Simulation summary

When trigonal Ga6N3PAs2 in P31m is calculated with HSE06, the density of states within about 0.4 eV of the Fermi level is 0.070 states/eV per atom.